Rb3NaRu2O8 (space group P-3m1), neutral Rb vacancy (6-fold site), 42-atom cell
functional: DD-r2SCANH
computed widest gap near the Fermi level: 2.841 eV
net spin moment of the cell: 11 μB
largest spin moment on one atom: 1.113 μB

BaMnP (space group P4/nmm), As substituting for P, 1 in 8
functional: PBEsol
lattice constant a: 3.787 Å
lattice constant c: 10.17 Å
mean distance from the doped site to its 4 nearest neighbours: 2.380 Å
change in volume per atom: 1.004 %

In6ReSe7 (space group P1, No. 1), well-separated dopants
functional: r2SCAN
remark: doubtful: it includes the strain energy of another functional's geometry
interaction energy of the pair (negative for attraction): -0.112 eV

YGa6AlN8 (space group P-42m, No. 111), neutral Al interstitial, 32-atom supercell, referenced to the pure elements
functional: optPBE-vdW
remark: doubtful: it includes the strain energy of another functional's geometry
defect formation energy: 4.47 eV

Pd2AuAgSn4 (space group P2/m, No. 10), neutral Sn monovacancy (next to 2 Ag, 1 Au and 3 Pd), 32-atom supercell, referenced to the pure elements
functional: HSE06
remark: doubtful: it includes the strain energy of another functional's geometry
defect formation energy: 1.65 eV

HfTi2Ni2Si3 (space group Pm), neutral Ni vacancy (3-fold site), 32-atom cell, from the pure elements
functional: HSE06
remark: doubtful: it includes the strain energy of another functional's geometry
defect formation energy: 1.01 eV

ZrNb2N3 (space group R32), C substituting for N, 16.7% C
functional: r2SCAN
lattice constant a: 5.295 Å
lattice constant c: 16.57 Å
mean distance from the doped site to its 6 nearest neighbours: 2.235 Å
change in volume per atom: 0.922 %

Pb6Se5Te (space group Pmmm, No. 47), neutral Pb monovacancy (site 4 of 4), 24-atom simulation cell
functional: PBEsol
computed gap between filled and empty levels: 0.000 eV